Calculated properties

[r2SCAN] Ta3V3CrGa (R3): mean atomic volume = 15.0 Å3/atom